Q: What does a mean-field microkinetic model on rev-vdW-DF2 (worse than guessing on published processes) give for thermal-mode ALD Ir on Ir(211) (precursor: IrF₆, co-reactant: B₂H₆) (doses: 10 Pa for 2 s then 100 Pa for 10 s, with 5 s purges) (remark: this model missed its lab check; every site acts as a step edge in the model; saturation is unsure, as dense layers rebuild the surface; by-products leave only because the model's crowding weakens their binding; self-limited growth)?
A: The net Ir deposition per ALD cycle at 100 °C is 5.6 atoms/nm².